Computed values

DFT (PBEsol) predicts that a (10-10) film of Mn2Fe3Al4 (about 14 Å thick (on the ordered crystal's own axes), with Ga for the outermost Al) has a magnetic moment of 0.9 μB/atom.
SOGGA gives Co₂TmGe₂ (space group I4/mmm, No. 139) a magnetic moment of 0.3 μB/atom.
DFT (PBEsol) predicts that the (112̄0) Co₇Ir surface (space group R3̄m, No. 166) (6.3 Å slab) has a magnetic moment of 1.5 μB/atom.
HSE06 hybrid DFT gives the (110) Ni₂PtCo₂ surface (space group I4/mmm, No. 139) (3.6 Å slab) (remark: doubtful: the cells may be in different spin or electronic states, so their differences needn't come from the stated change) a magnetic moment of 1.3 μB/atom.
r2SCAN meta-GGA predicts that the (100) Ni₂NdP₂ surface (space group I4/mmm, No. 139) (3.9 Å slab) has a magnetic moment of 0.7 μB/atom.
DFT (PBEsol) gives Al₂Mn₃B₂ (space group Cmmm, No. 65) (remark: doubtful) a magnetic moment of 0.1 μB/atom.
DFT (PBEsol) gives the (010) surface of Ag3MnF7 (space group Cm) (3.5 Å film) a magnetic moment of 0.3 μB/atom.
r2SCAN+SOC predicts that RuCeAsO (space group P4/nmm, No. 129) has a magnetic moment of 0.2 μB/atom.